Simulation summary

According to r²SCAN, interstitial C at the Σ27 35.4° asymmetric GB (1 -4 1)/(-11 -4 5) in fcc Rh (number 92 of 129 candidate sites, most stable first, ranked by a machine-learned force field, solute areal density 1.09 nm⁻²) has a shortest C-Rh contact of 1.95 angstrom, a QTAIM (Bader) atomic charge of the C solute of -0.52 e and a V$_{Vor}$ of solute C of 9.8 Å³.